DFT results

We ran DFT-r2SCAN on C on Si's site next to Ti on Si's site in beta-Si3N4 (P63/m) (charge 0) and found that its Bader charge of N (one atom 0.8 Å from the defect's centre) is -1.60 e, its Bader charge of N (one atom 2.2 Å from the defect's centre, the lower in value of 2 sorts there) is -2.04 e, its Bader charge of N (mean over 2 atoms 2.2 Å from the defect's centre, the higher in value of 2 sorts there) is -1.83 e, its Bader charge of Si (one atom 2.5 Å from the defect's centre) is 3.07 e, its Bader charge of N (one atom 2.8 Å from the defect's centre) is -1.86 e and its Bader charge of N (mean over 2 atoms 3.0 Å from the defect's centre) is -2.07 e.